LDA gives Sn on the Sb site (Sn_Sb) in CdSb2O6 [P-31m] (1 out of 6) (remark: doubtful: it includes the strain energy of another functional's geometry) a substitutional energy of 1.62 eV.

GGA-PBEsol predicts that C at a substitutional site (C_Si) (site 6 of 9) in silicon [P21/m] (1 out of 36) has a substitutional energy of 1.57 eV.

LDA predicts that P on the Bi site (P_Bi) (5-fold site) in BiAt [C2/m] (1 out of 12) (remark: doubtful: it includes the strain energy of another functional's geometry) has a substitutional energy of 1.23 eV.

WC gives Zn on the vanadium site (Zn_V) in zircon-type lanthanum vanadate (1 out of 6) (remark: doubtful: it includes the strain energy of another functional's geometry) a substitutional energy of 11.03 eV.

HSE06+D3(BJ) gives Sb on the Se site (Sb_Se) (site 2 of 4) in ordered TaW0.5Mo0.5Se4 [P-6m2] (1 out of 32) (remark: doubtful: the cells may differ in a second way, such as a distortion that only some of them made, so their differences needn't come from the stated change) a substitutional energy of 2.27 eV.

HSE predicts that vanadium on the Nb site in NiMoNb2 [P4/mmm] (1 out of 16) (remark: doubtful: the result may have an error that comes from the set-up or the analysis) has a substitutional energy of -0.27 eV.

LDA gives Sn on the Al site (Sn_Al) in sodalite-type Al6Sr4O12S (1 out of 12) (remark: doubtful: it includes the strain energy of another functional's geometry) a substitutional energy of 5.99 eV.

LDA gives Mn on the Si site (Mn_Si) (next to 2 Ge and 2 Sn) in ordered Sn0.375Ge0.375Si0.25 [Pmm2] (1 out of 8) (remark: doubtful: it includes the strain energy of another functional's geometry) a substitutional energy of 1.81 eV.